Computed values

RPBE//rev-vdW-DF2 gives the reaction Ir(EtCp)(chd)(g) + 7/2 N2H4(g) → Ir(s) + C6H6(g) + 7 HCN(g) + 9 H2(g) (chd: 1,3-cyclohexadiene) (remark: this method missed its lab check, putting depositions too far uphill) a reaction energy (electronic) of 6.49 eV, a free energy of reaction, ΔGr, at 200 °C and a partial pressure of 1 bar for each gas of -4.35 eV, a free energy of reaction, ΔGr, at 300 °C and a partial pressure of 1 bar for each gas of -6.10 eV and a free energy of reaction, ΔGr, at 400 °C and a partial pressure of 1 bar for each gas of -7.88 eV.